When tetragonal Cs<sub>2</sub>SeCl<sub>4</sub>Br<sub>2</sub> [#139] is calculated with PBEsol, the elastic Debye temperature is 138.2 K.

We ran PBEsol on trigonal BaSrZn<sub>2</sub>SiAl [#156] and found that its elastic Debye temperature is 248.6 K.

When tetragonal CuAgZnGeS<sub>4</sub> [#82] is calculated with GAM, the elastic Debye temperature is 292.5 K.

We ran PBEsol on orthorhombic TaRuN<sub>2</sub> [#51] and found that its elastic Debye temperature is 559.2 K.